r²SCAN run on orthorhombic In₂GaAlN₄ (#38), uniaxially strained by +1% along [100] finished: volume = 13.2 Å³/atom
HSE run on tetragonal PtNi₂CuRu₄ (#99) finished: softest optical mode frequency at q = 0 (negative if unstable) = 71.14 cm^-1
r²SCAN run on tetragonal YLuAg₄O₈ (#82) finished: volume = 12.4 Å³/atom
GGA-PBEsol run on monoclinic MnGeF₄ (#15) finished: volume = 13.3 Å³/atom
HSE06+D3(BJ) run on monoclinic C₂₆H₁₆O₂ (#14), +3% equibiaxial strain in (010), other strain components zero (remark: doubtful: the cell isn't fully relaxed) finished: me* = 1.86 m_e
WC run on KNaTlPO4 (I-4) finished: me* = 0.78 m_e
HSE run on tetragonal CoPd₂Zn (#99) finished: computed energy band gap = 0.00 eV
TASK run on trigonal NaFeAlH₆ (#149), (0001)-plane biaxial strain: +1.5% (remark: doubtful) finished: hole eff. mass (directional harmonic avg.) = 7.045 m_e
MS0 run on tetragonal nickel dioxide (#141) (remark: doubtful: it includes the strain energy of another functional's geometry) finished: formation enthalpy = -0.74 eV/atom
r²SCAN+rVV10 run on monoclinic SnWSSe₃ (#6) finished: formation enthalpy = -0.40 eV/atom
GGA-PBEsol run on Mg2Sc2Pd3Pt9 (Cm), Cm order with 42% unlike pairs finished: formation enthalpy = -0.78 eV/atom
PET-OMat-S (machine-learned potential) run on CrAu2 (Pnma), at 12 GPa finished: volume = 15.2 Å³/atom
PBEsol+DMFT run on Ba2Mn2Rh2As3P (C2), at 3 GPa finished: largest paramagnetic-state d-shell local moment at long times = 1.147 μ_B, largest instantaneous d-electron local moment = 2.324 μ_B, quasiparticle mass enhancement = 1.979
PET-OMat-S (machine-learned potential) run on chalcopyrite cadmium tin arsenide, (110)-plane biaxial strain: +0.75% finished: volume = 29.9 Å³/atom
WC run on Ruddlesden–Popper K3Cd2F7 (I4/mmm) finished: computed energy band gap = 3.44 eV
HSE run on monoclinic BeHgZn₈Se₆Te₄ (#5) finished: computed energy band gap = 1.86 eV
rSCAN run on HgB2GeO6 (R-3), -2.25% biaxial strain in the (11-20) plane finished: computed direct gap Eg,dir = 2.977 eV
WC run on B2 PdAl (#221), keeping the PdGa lattice finished: density of states within about 0.2 eV of the Fermi energy = 0.325 states/eV per atom, mean magnitude of the group velocity on the Fermi surface = 9.691 10⁵ m/s
SCC-DFTB+LJ (tight binding) run on C28H22O2S4 (P21/c) finished: hole eff. mass (directional harmonic avg.) = 4.194 m_e
r²SCAN run on NbNi7 (Fm-3m) (remark: doubtful) finished: GH = 86.20 GPa, VRH-averaged elastic modulus E = 228.5 GPa, C11 = 281.4 GPa, C12 = 186.0 GPa, C44 = 128.1 GPa, Poisson's ratio (Voigt–Reuss–Hill average) = 0.325
r²SCAN run on MgTlO6Br (P312) finished: density of states within about 0.4 eV of the Fermi energy = 0.445 states/eV per atom
AM05 run on Nb2PbC (P63/mmc) finished: computed energy band gap = 0.00 eV
HSE06+D3 run on SbOBr (P4/nmm), +4.5% biaxial strain in the (001) plane, other dimensions held finished: computed energy band gap = 2.12 eV
r²SCAN+rVV10 run on orthorhombic MnFe₈Pt₂Pd (#38), shear strain of +4.5% between the [001] and [010] directions (remark: not the ground state; doubtful: the cells may differ in a second way, such as a distortion that only some of them made, so their differences needn't come from the stated change) finished: density of states within about 0.4 eV of the Fermi energy = 0.642 states/eV per atom